{"formula": "Ti3Ag2Ge3", "sg": "Pmmn", "xc": "r2SCAN meta-GGA", "theoretical energy band gap [eV]": 0.00}
{"formula": "TaMgO", "sg": "No. 12", "xc": "r2SCAN meta-GGA", "theoretical energy band gap [eV]": 0.00}
{"formula": "TiFeMgCuO5", "sg": "No. 4", "xc": "r2SCAN+U", "theoretical energy band gap [eV]": 1.33}
{"formula": "InCo4Zr", "sg": "No. 216", "xc": "r2SCAN meta-GGA", "theoretical energy band gap [eV]": 0.00}